DFT (r2SCAN) gives monoclinic MnNiP6 in C2/m, #12 a partial DOS of Mn 3d states at E_F per eV and Mn atom of 0.86, a partial DOS of Ni 3d states at E_F per eV and Ni atom of 0.069 and a partial DOS of P 3p states at E_F per eV and P atom of 0.077.
DFT (r2SCAN) gives tetragonal AlAu2Zn in P4mm, #99 a partial DOS of Au 5d states at E_F per eV and Au atom of 0.049, a partial DOS of Zn 3d states at E_F per eV and Zn atom of 0.008 and a partial DOS of Al 3p states at E_F per eV and Al atom of 0.33.
DFT (r2SCAN) gives tetragonal LaNiP2Rh in P4/nmm, #129 a partial DOS of La 5d states at E_F per eV and La atom of 0.21, a partial DOS of La 4f states at E_F per eV and La atom of 0.045, a partial DOS of Ni 3d states at E_F per eV and Ni atom of 0.16, a partial DOS of Rh 4d states at E_F per eV and Rh atom of 0.63 and a partial DOS of P 3p states at E_F per eV and P atom of 0.15.
DFT (r2SCAN) gives orthorhombic Ge4Y3 in Cmcm, #63 a partial DOS of Y 4d states at E_F per eV and Y atom of 0.40, a partial DOS of Ge 4s states at E_F per eV and Ge atom of 0.019 and a partial DOS of Ge 4p states at E_F per eV and Ge atom of 0.15.
DFT (r2SCAN) predicts that monoclinic Pd7Sc3 in C2/m, #12 has a partial DOS of Sc 3d states at E_F per eV and Sc atom of 0.46 and a partial DOS of Pd 4d states at E_F per eV and Pd atom of 0.11.
DFT (r2SCAN) predicts that cubic In2OSr6 in Fm-3m, #225 has a partial DOS of Sr 4d states at E_F per eV and Sr atom of 0.56, a partial DOS of In 5s states at E_F per eV and In atom of 0.010, a partial DOS of In 5p states at E_F per eV and In atom of 1.30 and a partial DOS of O 2p states at E_F per eV and O atom of 0.004.
DFT (r2SCAN) gives orthorhombic Co6MgZn6 in Immm, #71 a partial DOS of Co 3d states at E_F per eV and Co atom of 0.56 and a partial DOS of Zn 3d states at E_F per eV and Zn atom of 0.006.
DFT (r2SCAN) predicts that monoclinic Ba5La in P2/m, #10 has a partial DOS of Ba 5d states at E_F per eV and Ba atom of 0.81, a partial DOS of La 5d states at E_F per eV and La atom of 1.17 and a partial DOS of La 4f states at E_F per eV and La atom of 0.094.
DFT (r2SCAN) gives monoclinic Al4Ga3W2 in C2/m, #12 a partial DOS of W 5d states at E_F per eV and W atom of 0.45, a partial DOS of Ga 4s states at E_F per eV and Ga atom of 0.054, a partial DOS of Ga 4p states at E_F per eV and Ga atom of 0.15 and a partial DOS of Al 3p states at E_F per eV and Al atom of 0.091.
DFT (r2SCAN) gives V4Al5 in I4/mmm a partial DOS of V 3d states at E_F per eV and V atom of 0.65 and a partial DOS of Al 3p states at E_F per eV and Al atom of 0.18.
DFT (r2SCAN) predicts that La2MgNi3P4 in P-4m2 has a partial DOS of La 5d states at E_F per eV and La atom of 0.18, a partial DOS of La 4f states at E_F per eV and La atom of 0.070, a partial DOS of Ni 3d states at E_F per eV and Ni atom of 0.45 and a partial DOS of P 3p states at E_F per eV and P atom of 0.21.
DFT (r2SCAN) predicts that MgCrIr4Ga2 in P4/mmm has a partial DOS of Cr 3d states at E_F per eV and Cr atom of 0.60, a partial DOS of Ir 5d states at E_F per eV and Ir atom of 0.24, a partial DOS of Ga 4s states at E_F per eV and Ga atom of 0.006 and a partial DOS of Ga 4p states at E_F per eV and Ga atom of 0.037.
DFT (r2SCAN) gives orthorhombic Ir2MgRh in Imm2, #44 a partial DOS of Rh 4d states at E_F per eV and Rh atom of 0.47 and a partial DOS of Ir 5d states at E_F per eV and Ir atom of 0.59.
DFT (r2SCAN) gives rhombohedral Ir9LaY2 in R-3m, #166 a partial DOS of La 5d states at E_F per eV and La atom of 0.41, a partial DOS of La 4f states at E_F per eV and La atom of 0.096, a partial DOS of Y 4d states at E_F per eV and Y atom of 0.32 and a partial DOS of Ir 5d states at E_F per eV and Ir atom of 1.06.
DFT (r2SCAN) predicts that orthorhombic Ag5Pt in Cmmm, #65 has a partial DOS of Pt 5d states at E_F per eV and Pt atom of 0.25 and a partial DOS of Ag 4d states at E_F per eV and Ag atom of 0.041.
DFT (r2SCAN) gives tetragonal PtSn5 in I4/mcm, #140 a partial DOS of Pt 5d states at E_F per eV and Pt atom of 0.26, a partial DOS of Sn 5s states at E_F per eV and Sn atom of 0.099 and a partial DOS of Sn 5p states at E_F per eV and Sn atom of 0.43.
DFT (r2SCAN) gives orthorhombic CuMnNiSe4 in Imma, #74 a partial DOS of Cu 3d states at E_F per eV and Cu atom of 0.26, a partial DOS of Ni 3d states at E_F per eV and Ni atom of 0.30, a partial DOS of Mn 3d states at E_F per eV and Mn atom of 0.31 and a partial DOS of Se 4p states at E_F per eV and Se atom of 0.46.
DFT (r2SCAN) predicts that triclinic Ga4Mg2Sn in P-1, #2 has a partial DOS of Ga 4s states at E_F per eV and Ga atom of 0.054, a partial DOS of Ga 4p states at E_F per eV and Ga atom of 0.26, a partial DOS of Sn 5s states at E_F per eV and Sn atom of 0.074 and a partial DOS of Sn 5p states at E_F per eV and Sn atom of 0.39.
DFT (r2SCAN) gives hexagonal C2CuGaNb4 in P-6m2, #187 a partial DOS of Nb 4d states at E_F per eV and Nb atom of 0.69, a partial DOS of Cu 3d states at E_F per eV and Cu atom of 0.20, a partial DOS of Ga 4s states at E_F per eV and Ga atom of 0.005, a partial DOS of Ga 4p states at E_F per eV and Ga atom of 0.070 and a partial DOS of C 2p states at E_F per eV and C atom of 0.044.
DFT (r2SCAN) gives monoclinic Ba2CuPd in P21/m, #11 a partial DOS of Ba 5d states at E_F per eV and Ba atom of 0.79, a partial DOS of Pd 4d states at E_F per eV and Pd atom of 0.12 and a partial DOS of Cu 3d states at E_F per eV and Cu atom of 0.057.
DFT (r2SCAN) gives tetragonal AlRu4Si3 in I4/mmm, #139 a partial DOS of Ru 4d states at E_F per eV and Ru atom of 0.18, a partial DOS of Al 3p states at E_F per eV and Al atom of 0.070 and a partial DOS of Si 3p states at E_F per eV and Si atom of 0.075.
DFT (r2SCAN) gives orthorhombic Ag6Au5Bi in Cmmm, #65 a partial DOS of Ag 4d states at E_F per eV and Ag atom of 0.046, a partial DOS of Au 5d states at E_F per eV and Au atom of 0.074, a partial DOS of Bi 6s states at E_F per eV and Bi atom of 0.033 and a partial DOS of Bi 6p states at E_F per eV and Bi atom of 0.67.
DFT (r2SCAN) predicts that monoclinic NbTiZn in C2/m, #12 has a partial DOS of Ti 3d states at E_F per eV and Ti atom of 0.72, a partial DOS of Nb 4d states at E_F per eV and Nb atom of 0.67 and a partial DOS of Zn 3d states at E_F per eV and Zn atom of 0.012.
DFT (r2SCAN) gives tetragonal Cu4Sb in I4/m, #87 a partial DOS of Cu 3d states at E_F per eV and Cu atom of 0.083, a partial DOS of Sb 5s states at E_F per eV and Sb atom of 0.083 and a partial DOS of Sb 5p states at E_F per eV and Sb atom of 0.41.